First-principles data

r2SCAN with semicore states predicts that an O atom (bonded to 2 Ga and 1 Zn at 1.82 to 1.97 Å) (the lower in coupling of 2 such) in amorphous GaZnO_x (Ga/Zn = 2/1) (non-defective cell, melt-quench realization 8) (remark: such values missed their lab check; a learned potential made the glass) has a ¹⁷O quadrupole coupling constant (C_Q) of 5.16 MHz.
HSE06 on r2SCAN geometries predicts that an O atom (bonded to 3 In and 1 Zn; 2.54 Å from the defect) at an O vacancy holding one H (charge -1; as H on metal; the missing O was bonded to 2 In and 1 Ga; nearest metals Ga at 1.7 Å, In at 1.8 Å, In at 2.2 Å, Ga at 3.1 Å and Ga at 3.4 Å) in amorphous In-Ga-Zn oxide (In:Ga:Zn = 3:2:1) (remark: such values missed their lab check; a learned potential made the glass; it may ionize in a larger cell; metals trap two of the electrons, and in HSE06 such forms are almost never as stable as charge +1) has a ¹⁷O quadrupole coupling constant (C_Q) of -1.28 MHz.
LAK on r2SCAN geometries predicts that an O atom (bonded to 2 In and 1 Ga at 1.84 to 2.17 Å) in amorphous 2:1:3 indium-gallium-zinc oxide (non-defective cell, melt-quench realization 6) (remark: such values missed their lab check; a learned potential made the glass) has a ¹⁷O quadrupole coupling constant (C_Q) of 4.16 MHz.
LAK on r2SCAN geometries predicts that an O atom (bonded to 4 In; 3.69 Å from the defect) at an O vacancy (charge +2; the missing O was bonded to 2 In and 1 Ga; nearest metals In at 2.0 Å, Ga at 2.1 Å, In at 2.7 Å, Zn at 3.1 Å and Ga at 3.1 Å) in amorphous 4:1:1 indium-gallium-zinc oxide (remark: such values missed their lab check; a learned potential made the glass) has a ¹⁷O quadrupole coupling constant (C_Q) of 2.83 MHz.
DFT-r2SCAN gives an O atom (bonded to 1 Ga and 2 Zn; 3.30 Å from the defect) at an O vacancy (charge 0; the missing O was bonded to 1 Ga and 3 Zn; nearest metals Zn at 1.5 Å, Ga at 1.6 Å, Zn at 2.0 Å, Zn at 2.7 Å and Zn at 3.5 Å) in amorphous 1:3:6 indium-gallium-zinc oxide (remark: such values missed their lab check; a learned potential made the glass) a ¹⁷O quadrupole coupling constant (C_Q) of 4.19 MHz and a η (EFG) of 0.49.
LAK on r2SCAN geometries predicts that an O atom (bonded to 1 Ga and 2 Zn at 1.79 to 1.97 Å) in amorphous 2:3:1 indium-gallium-zinc oxide (non-defective cell, melt-quench realization 4) (remark: such values missed their lab check; a learned potential made the glass) has a ¹⁷O quadrupole coupling constant (C_Q) of 5.07 MHz.
LAK on r2SCAN geometries predicts that an O atom (bonded to 2 In and 2 Zn; 3.76 Å from the defect) at interstitial H (charge -1; as a hydroxyl; nearest metals Zn at 2.4 Å, In at 2.6 Å, In at 2.6 Å, In at 2.7 Å and In at 2.9 Å) in amorphous InZnO_x (In/Zn = 5/1) (remark: such values missed their lab check; a learned potential made the glass; metals trap two of the electrons, and in HSE06 such forms are almost never as stable as charge +1; includes a lasting rearrangement of the glass) has a ¹⁷O quadrupole coupling constant (C_Q) of 2.35 MHz.
r2SCAN with semicore states predicts that an O atom (bonded to 4 Zn at 1.89 to 2.02 Å) in amorphous InZnO_x (In/Zn = 1/3) (non-defective cell, melt-quench realization 6) (remark: such values missed their lab check; a learned potential made the glass) has a ¹⁷O quadrupole coupling constant (C_Q) of -2.62 MHz.
HSE06 on r2SCAN geometries predicts that an O atom (bonded to 4 In; 2.95 Å from the defect) at an O vacancy (charge 0; the missing O was bonded to 3 In and 1 Zn; nearest metals In at 1.2 Å, In at 2.2 Å, In at 2.4 Å, Zn at 2.6 Å and In at 3.6 Å) in amorphous InZnO_x (In/Zn = 2/1) (remark: such values missed their lab check; a learned potential made the glass; it may ionize in a larger cell) has a ¹⁷O quadrupole coupling constant (C_Q) of 1.35 MHz.
DFT-r2SCAN gives an O atom (bonded to 1 Ga and 2 Zn; 3.33 Å from the defect) at an O vacancy (charge +2; the missing O was bonded to 2 Ga and 1 Zn; nearest metals Zn at 2.8 Å, Ga at 2.9 Å, Ga at 3.0 Å, Zn at 3.0 Å and Ga at 3.3 Å) in amorphous GaZnO_x (Ga/Zn = 1/2) (remark: such values missed their lab check; a learned potential made the glass; includes a lasting rearrangement of the glass) a ¹⁷O quadrupole coupling constant (C_Q) of 3.37 MHz and a η (EFG) of 0.42.
LAK on r2SCAN geometries predicts that an O atom (bonded to 3 In at 2.06 to 2.12 Å) (the higher in coupling of 2 such) in amorphous 10:1:1 indium-gallium-zinc oxide (non-defective cell, melt-quench realization 6) (remark: such values missed their lab check; a learned potential made the glass) has a ¹⁷O quadrupole coupling constant (C_Q) of 4.46 MHz.
LAK on r2SCAN geometries predicts that an O atom (bonded to 2 Ga and 1 Zn; 3.84 Å from the defect) at an O vacancy with one H 3.9 Å away (charge -1; as H on metal; the missing O was bonded to 3 Ga; the metals nearest to the vacant site are Ga at 1.3 Å, Ga at 1.5 Å, Zn at 1.8 Å, Zn at 3.2 Å and Zn at 3.3 Å) in amorphous Ga-Zn oxide (Ga:Zn = 1:1) (remark: such values missed their lab check; a learned potential made the glass; metals trap two of the electrons) has a ¹⁷O quadrupole coupling constant (C_Q) of 4.57 MHz.
HSE06 on r2SCAN geometries predicts that an O atom (bonded to 1 In and 2 Ga; 3.83 Å from the defect) at an O vacancy holding two H (charge 0; as two H on metals; the missing O was bonded to 3 Ga; nearest metals Ga at 2.0 Å, Ga at 2.1 Å, Ga at 2.5 Å, Ga at 3.4 Å and In at 3.5 Å) in amorphous In-Ga oxide (In:Ga = 1:5) (remark: such values missed their lab check; a learned potential made the glass) has a ¹⁷O quadrupole coupling constant (C_Q) of 5.07 MHz.
DFT-r2SCAN gives an O atom (bonded to 3 Ga; 3.14 Å from the defect) at interstitial H (charge +1; as a hydroxyl; nearest metals Ga at 2.3 Å, Ga at 2.6 Å, Ga at 2.7 Å, Ga at 2.7 Å and Ga at 2.9 Å) in Ga2O3 in the amorphous phase (remark: such values missed their lab check; a learned potential made the glass) a ¹⁷O quadrupole coupling constant (C_Q) of 4.96 MHz and a η (EFG) of 0.85.
DFT-r2SCAN gives an O atom (bonded to 3 In and 1 Zn; 3.76 Å from the defect) at an O vacancy with one H 3.4 Å away (charge -1; as H on metal; the missing O was bonded to 3 In and 1 Zn; the metals nearest to the vacant site are Zn at 1.6 Å, In at 1.9 Å, In at 1.9 Å, In at 2.8 Å and In at 3.4 Å) in amorphous InZnO_x (In/Zn = 1/1) (remark: such values missed their lab check; a learned potential made the glass; it may ionize in a larger cell; metals trap two of the electrons, and in HSE06 such forms are almost never as stable as charge +1) a ¹⁷O quadrupole coupling constant (C_Q) of -1.78 MHz and a η (EFG) of 0.42.
HSE06 on r2SCAN geometries gives an O atom (bonded to 2 In and 1 Ga; 2.92 Å from the defect) at an O vacancy with one H 2.6 Å away (charge -1; as H on metal; the missing O was bonded to 3 In and 1 Ga; the metals nearest to the vacant site are In at 1.7 Å, Ga at 2.2 Å, In at 2.2 Å, Ga at 2.5 Å and Ga at 3.5 Å) in amorphous InGaO_x (In/Ga = 2/1) (remark: such values missed their lab check; a learned potential made the glass; metals trap two of the electrons, and in HSE06 such forms are almost never as stable as charge +1) a ¹⁷O quadrupole coupling constant (C_Q) of 3.71 MHz.
DFT-r2SCAN gives an O atom (bonded to 3 In; to 3 In and 1 Zn without the defect; 3.95 Å from the defect) at an O vacancy (charge +2; the missing O was bonded to 3 In; nearest metals In at 2.3 Å, In at 2.4 Å, In at 2.5 Å, Zn at 3.2 Å and In at 3.4 Å) in amorphous In-Ga-Zn oxide (In:Ga:Zn = 2:1:2) (remark: such values missed their lab check; a learned potential made the glass; includes a lasting rearrangement of the glass) a ¹⁷O quadrupole coupling constant (C_Q) of 3.34 MHz and a η (EFG) of 0.35.
DFT-r2SCAN gives an O atom (bonded to 1 In and 2 Ga; 3.37 Å from the defect) at interstitial H (charge -1; as a hydroxyl; nearest metals Zn at 2.4 Å, Ga at 2.5 Å, Zn at 2.6 Å, Ga at 2.6 Å and In at 3.1 Å) in amorphous 1:4:1 indium-gallium-zinc oxide (remark: such values missed their lab check; a learned potential made the glass; metals trap two of the electrons, and in HSE06 such forms are almost never as stable as charge +1; includes a lasting rearrangement of the glass) a ¹⁷O quadrupole coupling constant (C_Q) of 5.30 MHz and a η (EFG) of 0.69.
HSE06 on r2SCAN geometries gives an O atom (bonded to 2 In and 1 Zn; 3.44 Å from the defect) at an O vacancy with one H 3.4 Å away (charge -1; as H on metal; the missing O was bonded to 3 In and 1 Zn; the metals nearest to the vacant site are Ga at 1.6 Å, In at 1.7 Å, In at 2.4 Å, Zn at 3.0 Å and In at 3.6 Å) in amorphous In-Ga-Zn oxide (In:Ga:Zn = 2:1:1) (remark: such values missed their lab check; a learned potential made the glass; metals trap two of the electrons, and in HSE06 such forms are almost never as stable as charge +1) a ¹⁷O quadrupole coupling constant (C_Q) of 4.32 MHz.
DFT-r2SCAN gives an O atom (bonded to 4 Zn; 2.82 Å from the defect) at an O vacancy with one H 2.9 Å away (charge -1; as H on metal; the missing O was bonded to 4 Zn; the metals nearest to the vacant site are Zn at 1.1 Å, Zn at 1.6 Å, Zn at 2.2 Å, Zn at 3.2 Å and Zn at 3.3 Å) in amorphous 1:1:4 indium-gallium-zinc oxide (remark: such values missed their lab check; a learned potential made the glass; metals trap two of the electrons, and in HSE06 such forms are almost never as stable as charge +1; includes a lasting rearrangement of the glass; the sign means little, as η is near 1) a ¹⁷O quadrupole coupling constant (C_Q) of 0.83 MHz and a η (EFG) of 0.95.
LAK on r2SCAN geometries predicts that an O atom (bonded to 3 Ga; 3.67 Å from the defect) at interstitial H (charge -1; as H on metal; nearest metals Zn at 1.6 Å, Ga at 1.8 Å, Ga at 2.7 Å, Ga at 2.8 Å and Ga at 2.8 Å) in amorphous Ga-Zn oxide (Ga:Zn = 5:1) (remark: such values missed their lab check; a learned potential made the glass; usually not the lowest form at this charge) has a ¹⁷O quadrupole coupling constant (C_Q) of 5.10 MHz.
HSE06 on r2SCAN geometries gives an O atom (bonded to 3 In; 3.33 Å from the defect) at an O vacancy holding one H (charge +1; as H on metal; the missing O was bonded to 3 In and 1 Ga; nearest metals Ga at 2.0 Å, In at 2.1 Å, In at 2.2 Å, In at 2.4 Å and In at 3.6 Å) in amorphous InGaO_x (In/Ga = 3/1) (remark: such values missed their lab check; a learned potential made the glass) a ¹⁷O quadrupole coupling constant (C_Q) of 5.92 MHz.
DFT-r2SCAN gives an O atom (bonded to 2 In and 1 Ga; 3.63 Å from the defect) at interstitial H (charge +1; as a hydroxyl; nearest metals In at 2.7 Å, In at 2.8 Å, In at 3.0 Å, Ga at 3.2 Å and Ga at 3.3 Å) in amorphous InGaZnO4 with a low mass density of 5.53 g cm⁻³ (remark: such values missed their lab check; a learned potential made the glass; includes a lasting rearrangement of the glass) a ¹⁷O quadrupole coupling constant (C_Q) of 4.97 MHz and a η (EFG) of 0.36.
DFT-r2SCAN gives an O atom (bonded to 2 In and 2 Ga; 3.54 Å from the defect) at an O vacancy holding two H (charge +2; as one H on metal and a hydroxyl; the missing O was bonded to 2 In, 1 Ga and 1 Zn; nearest metals Zn at 2.0 Å, In at 2.2 Å, In at 2.3 Å, Ga at 2.5 Å and In at 3.4 Å) in amorphous 1:2:1 indium-gallium-zinc oxide (remark: such values missed their lab check; a learned potential made the glass) a ¹⁷O quadrupole coupling constant (C_Q) of 2.15 MHz and a η (EFG) of 0.86.